With DFT (PBE), we obtain for In₃AlPAs₃ (space group Pm) (at 6 GPa) a longest distance from P to its first shell of neighbours of 2.524 Å and a change in volume of -8.316 %.

With DFT (PBE), we obtain for AlB₅P₆ (space group Cm) (+0.8% uniaxial strain along [100]) a longest distance from P to its first shell of neighbours of 2.259 Å and a mean transverse strain of -0.124 %.

Calculations on γ-P3N5 (space group Imm2) (at 6 GPa) with DFT (PBEsol) yield a longest distance from P to its first shell of neighbours of 1.737 Å and a change in volume of -4.750 %.

With DFT (PBE), we obtain for Ga₃P₂As (space group Imm2) (-1.2% uniaxial strain along [001]) a longest distance from P to its first shell of neighbours of 2.394 Å and a mean transverse strain of 0.370 %.

With DFT (PBEsol), we obtain for Mo₄WAs₄P (space group Cm) (+2.4% biaxial strain in the (001) plane) a longest distance from P to its first shell of neighbours of 2.521 Å and a strain normal to the (001) plane of -1.725 %.

Calculations on GaB5N4P2 (space group Amm2) (at 1.5 GPa) with PBE+D3(BJ) yield a longest distance from P to its first shell of neighbours of 1.794 Å and a change in volume of -4.023 %.

With DFT (PBEsol), we obtain for GaIn₃P₃Sb (space group Pm) (+1% uniaxial strain along [010]) a longest distance from P to its first shell of neighbours of 2.645 Å and a mean transverse strain of -0.263 %.

Calculations on Ge₂SbPO (space group Cm) (-0.75% biaxial strain in the (100) plane) with DFT (PBEsol) yield a longest distance from P to its first shell of neighbours of 2.372 Å and a strain normal to the (100) plane of 0.399 %.

With DFT (PBE), we obtain for MoWTaP₃ (space group Cm) (-3% biaxial strain in the (100) plane) a longest distance from P to its first shell of neighbours of 2.520 Å and a strain normal to the (100) plane of 1.829 %.

Calculations on Al₆N₅P (space group Cm) (-1% biaxial strain in the (001) plane) with DFT (PBE) yield a longest distance from P to its first shell of neighbours of 2.244 Å and a strain normal to the (001) plane of 0.744 %.

Calculations on In₃PAs₂ (space group Pmm2) (+1% biaxial strain in the (001) plane) with r2SCAN meta-GGA yield a longest distance from P to its first shell of neighbours of 2.589 Å and a strain normal to the (001) plane of -1.103 %.

Calculations on MoLaP₃ (space group Ama2) with DFT (PBEsol) yield a longest distance from P to its first shell of neighbours of 2.549 Å.

Calculations on GaIn₂P₃ (space group Imm2) with DFT-LDA yield a longest distance from P to its first shell of neighbours of 2.526 Å.

Calculations on Nb₃AsP₂ (space group Cm) (+2% biaxial strain in the (010) plane) with r2SCAN meta-GGA yield a longest distance from P to its first shell of neighbours of 2.598 Å and a strain normal to the (010) plane of -1.672 %.

With DFT (PBE), we obtain for orthorhombic MnP (space group Pnma) (+3% uniaxial strain along [010]) a longest distance from P to its first shell of neighbours of 2.665 Å and a mean transverse strain of -0.638 %.

Calculations on GaInPAs (space group Cm) (-0.75% uniaxial strain along [010]) with DFT (PBEsol) yield a longest distance from P to its first shell of neighbours of 2.554 Å and a mean transverse strain of 0.189 %.

Calculations on AlB₂N₂P (space group Cm) (-1% biaxial strain in the (001) plane) with r2SCAN+D3(BJ) yield a longest distance from P to its first shell of neighbours of 2.026 Å and a strain normal to the (001) plane of 0.390 %.

With r2SCAN meta-GGA, we obtain for Zr7P4O8 (space group P-1) (+0.5% uniaxial strain along [010]) a longest distance from P to its first shell of neighbours of 2.732 Å and a mean transverse strain of -0.158 %.

Calculations on InAl₃P₄ (space group Amm2) (+0.75% uniaxial strain along [100]) with DFT (PBE) yield a longest distance from P to its first shell of neighbours of 2.538 Å and a mean transverse strain of -0.191 %.

With DFT (PBEsol), we obtain for In4Al2P3As3 (space group Pmm2) (-2% biaxial strain in the (001) plane) a longest distance from P to its first shell of neighbours of 2.538 Å and a strain normal to the (001) plane of 2.183 %.

Calculations on monoclinic WP₂ (-2.25% uniaxial strain along [100]) with DFT (PBEsol) yield a longest distance from P to its first shell of neighbours of 2.736 Å and a mean transverse strain of 0.523 %.

Calculations on AgRb₂PO₄ (space group P2₁/m) (at 9 GPa) with DFT (PBEsol) yield a longest distance from P to its first shell of neighbours of 1.558 Å and a change in volume of -12.76 %.

Calculations on AlGa2P3O12 (space group C2) (+3% uniaxial strain along [010]) with DFT (PBE) yield a longest distance from P to its first shell of neighbours of 1.549 Å and a mean transverse strain of -0.560 %.

Calculations on In₅P₂As₂Sb (space group Imm2) (-3% biaxial strain in the (001) plane) with DFT (PBE) yield a longest distance from P to its first shell of neighbours of 2.596 Å and a strain normal to the (001) plane of 3.094 %.

Calculations on Zn3PBi (space group Pmm2) with DFT (PBEsol) yield a longest distance from P to its first shell of neighbours of 2.493 Å.

With DFT (PBEsol), we obtain for InAlPSb (space group Pmm2) (-3% uniaxial strain along [001]) a longest distance from P to its first shell of neighbours of 2.575 Å and a mean transverse strain of 1.050 %.

With DFT (PBEsol), we obtain for TaNb3As2P2 (space group Cm) (-1% biaxial strain in the (001) plane) a longest distance from P to its first shell of neighbours of 2.525 Å and a strain normal to the (001) plane of 0.909 %.

Calculations on B₄P₂AsSb (space group Pmm2) with r2SCAN meta-GGA yield a longest distance from P to its first shell of neighbours of 2.021 Å.

Calculations on monoclinic NiP₂ (-1.6% biaxial strain in the (100) plane) with DFT (PBEsol) yield a longest distance from P to its first shell of neighbours of 2.221 Å and a strain normal to the (100) plane of 1.773 %.

Calculations on MnP-type CrP (space group Pnma) (+1.5% biaxial strain in the (001) plane) with DFT (PBEsol) yield a longest distance from P to its first shell of neighbours of 2.606 Å and a strain normal to the (001) plane of -0.944 %.